DFT results

When SiF4 on bare C-type (bixbyite) In2O3(111) (coverage 0.56 per nm², intact) is calculated with RPBE-D3//r²SCAN+rVV10 (remark: not checked against measurements; at best metastable, as a reacted form is lower in r2SCAN+rVV10), the energy of adsorption, negative when adsorption is favorable is -0.71 eV. We ran r²SCAN+rVV10//rev-vdW-DF2 on TiBr4 on Si-terminated C54 TiSi2(111) with preadsorbed CH3 (8.8 nm⁻²) (1.36 nm² cell) (remark: the same calculation in rev-vdW-DF2 missed its lab check on clean surfaces; the surface itself rearranges; may include a further rebuilding of the surface) and found that its E_ad (negative = bound) is -0.60 eV. When WF6 adsorbed on AlN(0001) with OH on 3/4 of the top Al atoms and H2O on the remaining 1/4 (coverage 1.00 per nm², intact) is calculated with r²SCAN+rVV10 (remark: not checked against measurements; the slab has an unscreened polarization field; the surface is metastable, as it has a lower form; a bond of the surface opens), the energy of adsorption, negative when adsorption is favorable is -1.81 eV. We ran ωB97M-V//r²SCAN+rVV10 on iPrOH adsorbed on fluorinated wurtzite ZnO(10-10), with 11.9 F per nm² (coverage 0.75 per nm², intact) (remark: not checked against measurements; the surface is metastable, as it has a lower form; a bond of the surface opens) and found that its energy of adsorption, negative when adsorption is favorable is -1.22 eV. When C2H4 adsorbed on Al/Rh-terminated RhAl(110) precovered with 5.9 AlCl per nm² (1.01 nm² cell) is calculated with RPBE//rev-vdW-DF2 (remark: the same calculation in rev-vdW-DF2 missed its lab check on clean surfaces), the E_ad (negative = bound) is 0.45 eV and the ΔE_ads relative to the clean surface (positive = weaker adsorption) is 0.90 eV. We ran r²SCAN+rVV10//rev-vdW-DF2 on AlH(CH3)2 adsorbed on Al-terminated RuAl(100) precovered with 13.0 F per nm² (1.07 nm² cell) (remark: the same calculation in rev-vdW-DF2 missed its lab check on clean surfaces; the surface itself rearranges) and found that its E_ad (negative = bound) is -1.93 eV. We ran rev-vdW-DF2 on PF3* on Si-terminated PtSi(011) (b < a < c) at a preadsorbed Pt coverage of 12.7 nm⁻² (1.58 nm² cell) (remark: this method missed its lab check on clean surfaces; the surface itself rearranges; the layer rearranges into a lower form than its reference; an adsorbed state may be short-lived; the layer has a lower arrangement that the search missed; the layer is metastable) and found that its E_ad (negative = bound) is -1.55 eV. We ran r²SCAN+rVV10 on SiHMe3 adsorbed on amorphous HfO2 with 6.7 F per nm² (coverage 0.84 per nm², intact) (remark: not checked against measurements; one small patch, and a learned potential made the glass; the surface is metastable, as it has a lower form) and found that its energy of adsorption, negative when adsorption is favorable is -0.87 eV. We ran vdW-DF2 on RuCp2/IrO2(110), bare surface (coverage 0.83 per nm², intact) (remark: the same calculation in r2SCAN+rVV10 missed its lab check; partly dissociated, with a bond stretched by over 18%; distant slab atoms move, so it may depend on the cell's size; the thin slab distorts) and found that its energy of adsorption, negative when adsorption is favorable is -1.98 eV. We ran r²SCAN+rVV10 on MeOH adsorbed on fluorinated monoclinic ZrO2(001), with 7.5 bridging F per nm² (coverage 0.93 per nm², intact) (remark: not checked against measurements) and found that its energy of adsorption, negative when adsorption is favorable is -1.43 eV. When NH3 adsorbed on the Ru(10-15) surface with 1.8 preadsorbed Cp ligands per nm² (1.69 nm² cell) is calculated with r²SCAN+rVV10//rev-vdW-DF2 (remark: the same calculation in rev-vdW-DF2 missed its lab check on clean surfaces), the E_ad (negative = bound) is -1.15 eV. When AlI3 adsorbed on Al-terminated θ-CuAl2(001) precovered with 1.1 iPr-amd per nm² (1.83 nm² cell, iPr-amd: N,N'-diisopropylacetamidinate) is calculated with rev-vdW-DF2 (remark: this method missed its lab check on clean surfaces; the surface itself rearranges), the E_ad (negative = bound) is -2.41 eV. When Pt(CH3)2(CO)2 on the (111) surface of platinum is calculated with r²SCAN+rVV10//rev-vdW-DF2 (remark: the same calculation in rev-vdW-DF2 missed its lab check), the E_ad (negative = bound) is -3.23 eV and the formation energy taking Pt(s), CH4(g), H2O(g) and H2(g) as the reference states is 3.77 eV. When CH3 on Co/Si-terminated CoSi(100) with 8.5 preadsorbed Cl atoms/nm² (1.17 nm² cell) is calculated with optB88-vdW//rev-vdW-DF2 (remark: the same calculation in rev-vdW-DF2 missed its lab check on clean surfaces; the surface itself rearranges), the E_ad (negative = bound) is -1.23 eV and the ΔE_ads relative to the clean surface (positive = weaker adsorption) is 1.00 eV. When SiMe3(NMe2) adsorbed on fluorinated α-Al2O3(1-102), with 8.2 terminal F and 8.2 bridging F per nm² (coverage 0.82 per nm², intact) is calculated with RPBE-D3//r²SCAN+rVV10 (remark: not checked against measurements; the surface is metastable, as it has a lower form; a bond of the surface opens), the energy of adsorption, negative when adsorption is favorable is -2.05 eV. We ran RPBE//rev-vdW-DF2 on Rh(EtCp)(cod) adsorbed on Rh(111) precovered with 7.6 O per nm² (1.57 nm² cell, cod: 1,5-cyclooctadiene) (remark: the same calculation in rev-vdW-DF2 missed its lab check on clean surfaces; includes a transfer of charge that depends on the cell, and is probably overstated; the layer has a lower arrangement that the search missed; the search may have missed a lower arrangement of the layer) and found that its E_ad (negative = bound) is 0.10 eV. We ran RPBE//rev-vdW-DF2 on CH3OH adsorbed on Mo(321) with an F precoverage of 10.8 nm⁻² (1.11 nm² cell) (remark: the same calculation in rev-vdW-DF2 missed its lab check on clean surfaces) and found that its E_ad (negative = bound) is 0.14 eV and its ΔE_ads relative to the clean surface (positive = weaker adsorption) is 0.59 eV. We ran ωB97M-V//r²SCAN+rVV10 on BF3 adsorbed on bare In0.5Ga0.5As(110) (coverage 0.69 per nm², intact) (remark: the same calculation in r2SCAN+rVV10 missed its lab check; the alloy is an ordered stand-in) and found that its energy of adsorption, negative when adsorption is favorable is -0.58 eV. When Co(CO)3(NO) adsorbed on Si-terminated CoSi2(111) precovered with 5.4 N per nm² (1.12 nm² cell) is calculated with r²SCAN+rVV10//rev-vdW-DF2 (remark: the same calculation in rev-vdW-DF2 missed its lab check on clean surfaces; the surface itself rearranges; the layer rearranges into a higher form than its reference, and a lower one may exist; the layer has a lower arrangement that the search missed; may include a further rebuilding of the surface; the layer is metastable), the E_ad (negative = bound) is -2.03 eV. When AlH2(CH2CHCH2) adsorbate on Ni2Al3(10-11), Al-terminated is calculated with optB88-vdW//rev-vdW-DF2 (remark: the same calculation in rev-vdW-DF2 missed its lab check), the E_ad (negative = bound) is -2.65 eV and the formation energy relative to Al(s), CH4(g) and H2(g) is 1.27 eV. We ran optB88-vdW//rev-vdW-DF2 on SiHCl3 adsorbed on Si-terminated NbSi2(10-12) precovered with 3.9 CH3O per nm² (1.53 nm² cell) (remark: the same calculation in rev-vdW-DF2 missed its lab check on clean surfaces; it may split as it lands) and found that its E_ad (negative = bound) is -0.68 eV. We ran RPBE//rev-vdW-DF2 on CH3 adsorbate on delta-Ni2Si(100) indexed with b < a < c, Ni termination, precovered with CO at 5.7 nm⁻² (1.05 nm² cell) (remark: the same calculation in rev-vdW-DF2 missed its lab check on clean surfaces) and found that its E_ad (negative = bound) is -1.42 eV and its ΔE_ads relative to the clean surface (positive = weaker adsorption) is 0.22 eV. When acetylacetone (enol) adsorbed on GaAs(110), with one OH on each top Ga and one H on each top As (coverage 0.74 per nm², intact) is calculated with RPBE-D3//r²SCAN+rVV10 (remark: not checked against measurements; the surface is metastable, as it has a lower form), the energy of adsorption, negative when adsorption is favorable is -0.74 eV. When Ru(acac)3 adsorbed on Si0.5Ge0.5(100)-(2×1), with one H on each dimer atom (coverage 0.41 per nm², intact) is calculated with rev-vdW-DF2//r²SCAN+rVV10 (remark: not checked against measurements; one random arrangement of the alloy), the energy of adsorption, negative when adsorption is favorable is -0.63 eV.